Calculated properties

1. 1T-ZrTe2 (space group P-3m1), Ir substituting for Zr, 1 in 9: GGA-PBEsol density of states within about 0.4 eV of the Fermi level 0.307 states/eV per atom